Calculated properties

With harmonic transition-state theory on rev-vdW-DF2, we obtain for the CHCHCHCCCHO* + O* → CCHCHCCCHO* + OH* step on the (211) surface of Rh (remark: this method missed its lab check on barriers) a log10(k_f/s⁻¹) at 200 °C, per site at unit coverages of 0.8, a log10(k_f/s⁻¹) at 300 °C, per site at unit coverages of 2.9, a log10(k_f/s⁻¹) at 400 °C, per site at unit coverages of 4.3 and a log10 of the reverse rate coefficient in s⁻¹ per surface site at 300 °C, for unit coverages of the reacting species of -1.7.